First-principles data

α-manganese(II) sulfate by DFT (r2SCAN) => computed Eg 2.7 eV
Ru5NiAl6 [Cmmm] by DFT (r2SCAN) => computed Eg 0.0 eV
tetragonal LiSr2AuO4 [P4/mmm] by HSEsol => computed Eg 3.0 eV
trigonal Nb10Pb7 [P-31m], -2.4% biaxial strain in the (0001) plane, other dimensions held by hybrid DFT (HSE06) => computed Eg 0.0 eV
rhombohedral Na2OsCl6 [R-3], -1.5% biaxial strain in the (0001) plane, other dimensions held by HSE12s (remark: doubtful) => computed Eg 1.8 eV
hexagonal Mg6CuGa2 [P-62m] by hybrid DFT (HSE06) => computed Eg 0.0 eV
tetragonal BaCoO2 [P4/nmm] by DFT (r2SCAN) (remark: not the ground state) => computed Eg 0.0 eV
KHBr2 [I4/mcm], +1.5% shear strain between [001] and [100] by DFT (PBEsol) => computed Eg 4.4 eV
tetragonal Zr2IrPt3Si4 [P-4m2] by SG4 => computed Eg 0.0 eV
tetragonal Li2MoS4 [I-42m] by DD-RSH-CAM => computed Eg 2.8 eV
monoclinic InAl4BAs6 [Cm], on the lattice of InAl4BP6 by MN15 => computed Eg 2.5 eV
orthorhombic VMnIrRh [Pmmm], +1.5% biaxial strain in the (001) plane by PBEsol+DMFT => computed Eg 0.0 eV
orthorhombic rubidium hexafluorotantalate [Cmme], at 2.5 GPa by rVV10 => computed Eg 4.5 eV
rhombohedral Y3C [R-3m], at 0.5 GPa by DFT (PBEsol) => computed Eg 0.0 eV
BaBiCuSe3 [Cmcm] by HLE16 => computed Eg 1.6 eV
triclinic CuClI [P-1], P-1 order with 54% unlike pairs by DFT (LDA) => computed Eg 0.0 eV
monoclinic Rb2Ag2HfTe4 [C2/m], -1% biaxial strain in the (001) plane by hybrid DFT (HSE06) => computed Eg 0.4 eV
orthorhombic Ga3AlP3As [Pmm2] by RS-DDH => computed Eg 2.0 eV
rhombohedral Pb7Se3Te4 [R-3m], R-3m order with 43% unlike pairs by DFT (PBEsol) => computed Eg 0.4 eV
MgLi4P2 [P42/mnm] by DFT (r2SCAN) => computed Eg 0.6 eV
monoclinic BaCaAl4O8 [Pm], -2.25% biaxial strain in the (100) plane, other dimensions held by DFT (r2SCAN) => computed Eg 4.9 eV
monoclinic In2Ga4SeS5 [Cm], +3.6% shear strain between [010] and [100] by evGW@r²SCAN => computed Eg 2.5 eV
orthorhombic Ba4NiAgO8 [Cmmm], +1% uniaxial strain along [100] by PBEsol+DMFT => computed Eg 0.0 eV
orthorhombic Be3MoN3 [Cmcm] by PBEsol+DMFT => computed Eg 0.0 eV
tetragonal Sr2HfSe4 [I4/mmm] by HSEsol => computed Eg 0.8 eV
monoclinic C6F4I2 [P21/c] by DD-r²SCANH => computed Eg 5.6 eV
Pb2Sn2HgS5 [Cm] by DFT (r2SCAN) => computed Eg 0.8 eV
tetragonal Au4In [I4/m] by DFT (r2SCAN) => computed Eg 0.0 eV
trigonal Ga2TeS [P-3m1], +0.8% uniaxial strain along [1-100] by rev-vdW-DF2 => computed Eg 0.0 eV
hexagonal iron(II) sulfide [P-6m2] by LDA (VWN) (remark: not the ground state) => computed Eg 0.0 eV; vs experiment: FeS (P-62c): band gap = 0.1 eV (p-type)
cubic Ba2TaMoO6 [Fm-3m], at 10 GPa by DFT (PBEsol) => computed Eg 0.0 eV
monoclinic CuNCO [P21/m], +0.75% biaxial strain in the (001) plane by GW (G₀W₀@HSE06) => computed Eg 5.2 eV